Simulation summary

With PW91, we obtain for hcp rhenium (P6_3/mmc, hexagonal) (remark: doubtful) an average electron speed at the Fermi level of 5.015 10⁵ m/s.
Calculations on a lithium-for-sodium substitution (site 3 of 3) in ordered NaCl0.8Br0.2 (C2/m, monoclinic) (1 in 15) with DFT (PBEsol) (remark: doubtful: it relaxed to a cell whose proportions differ from the given one's by over 8%) yield a substitution energy E_sub of 0.07 eV.
Calculations on Si2C (Imm2) with PET-MAD-S 1.6 (machine-learned potential) yield a formation energy per atom of 0.06 eV atom⁻¹.
Calculations on alpha-cristobalite silica(100) surface (10.2 Å film) with DFT (PBE) yield an IP of 7.15 eV. Experimentally, SiO2 (amorphous) has an ionisation energy of 9.4 eV.
Calculations on a (11-20) film of CsMgCl3 (about 7 Å thick (on the ordered crystal's own axes), with H for the outermost Cl) with PBE0@PBE yield a calculated electronic band gap of 5.89 eV.
Calculations on NaCdSb(010) surface (Pnma, orthorhombic) (4.7 Å film) with r2SCAN meta-GGA yield an IP of 3.94 eV.
With DFT-LDA, we obtain for the (110) surface of chalcopyrite CuGaSe2 (I-42d) (5.9 Å film) an E_vac − E_CBM of 4.89 eV. When CuGaSe2 (I-42d) is measured, the electron affinity is 4 eV.
With DFT (PBE), we obtain for a neutral N vacancy (next to 6 Mo) in TiMo3N4 (P-6m2) (under +1.5% of biaxial strain in the (0001) plane, 32-atom cell) a N(E) within ~0.4 eV of EF of 0.507 states/eV per atom.